DFT (PBEsol) predicts that tetragonal Ta2V2Si4SbP3 (I4mm) has a DOS within ~0.4 eV of EF of 0.275 states/eV per atom, an isotropic shear modulus μ (Hill approximation) of 107.1 GPa, a VRH Young's modulus of 265.7 GPa, a frequency of the highest optical mode at Γ in the computed cell of 524.7 cm^-1, an enthalpy of mixing ΔH_mix from the P4mm end members TaVSi2Sb2 and TaVSi2P2 of 80.48 meV per atom and a ν_VRH of 0.240.